Computed values

Task: estimate the r2SCAN result for substitutional Al on the Zn site (next to 3 S and 1 Te) in ordered Cd0.5Zn0.5S0.75Te0.25 [Pm] (1 in 8).
Answer: lattice parameter a 6.738 Å, cell parameter along the b axis 4.136 Å, c-axis length 7.135 Å, average nearest-neighbor distance at the 4-coordinate dopant site 2.405 Å and ΔV/V (per-atom volumes) 1.238 %

Q: What does vdW-DF2 give for a neutral vacancy on the Cu sublattice (14-fold site) in Mg5RhCu4 [P4/mmm] (40-atom cell, from the pure elements) (remark: doubtful: it includes the strain energy of another functional's geometry)?
A: The E_f is 0.43 eV.